Calculated properties

Q: What does PBEsol ΔSCF on r²SCAN+rVV10 geometries give for a surface Hf atom (bonded to 5 O, and to S of the adsorbate; 0.8 Å below the adsorbate-free surface's top heavy atom) beside intact adsorbed EtSH on clean m-HfO2(001) (adsorbed at an areal density of 0.95/nm²) (remark: its lab check passed, but had no case like this; the surface is metastable, as it has a lower form; its calibration, in a metal, may not carry over; at best metastable, as a reacted form is lower; less sure for a transition metal in a compound)?
A: The hafnium 4f7/2 ionisation energy referred to the adsorbate-free surface's vacuum level after calibration against a single measured line is 21.70 eV.